Calculated properties

Compound; Symmetry; Functional; Remark; Incompressibility [GPa]; lab value
CSi2O6; C2, no. 5; PBE; -; 81; -
GeSSe; P3m1, no. 156; optB88-vdW; -; 38; -
wurtzite InAs; P63mc, no. 186; GFN1-xTB (tight binding); -; 53; InAs (F-43m): bulk modulus = 58 GPa (300 K)
Ni6PtPd; P4/mmm, no. 123; EAM (force field); -; 191; -
Y6ScInN8; C2/m; PET-MAD-S 1.6 (machine-learned potential); -; 156; -
ZrHfN2; P4/mmm, no. 123; PET-OMat-S (machine-learned potential); -; 247; -
Cd2CaAs2; P-3m1, no. 164; PBEsol; -; 57; -
Ru; Fm-3m; BLYP; -; 265; Ru (P63/mmc): bulk modulus = 327.1 GPa
SnSi5C6; R3; MACE-MPA-0 (machine-learned potential); -; 191; -
CrWO4; P-421m, no. 113; PET-OMat-S (machine-learned potential); doubtful: it relaxed to a cell whose proportions differ from the given one's by over 8%; 206; -
GaSb; -; PET-MAD-S 1.6 (machine-learned potential); -; 49; bulk modulus = 57 GPa (zincblende)
OsTaBa2O6; P4/mmm, no. 123; MACE-MPA-0 (machine-learned potential); -; 168; -